Calculated properties

formula & symmetry & method & result \\
\hline
Hg(HF2)2 & Fddd & hybrid DFT (HSE06) & calculated band gap E_g 4.76 eV \\
Ca2RhCuIn & Imm2 & DFT (r2SCAN) & real relative permittivity (n² − k²) at 633 nm -3.7; Im(ε) at 633 nm 15 \\
La4InSb2 & I-42d & r2SCAN+rVV10 & compression modulus 53 GPa \\
C15H18ClNO2 & P21 & r2SCAN+rVV10 & magnitude of the Cl quadrupole coupling constant 67.4 MHz; highest Cl NQR frequency 33.8 MHz \\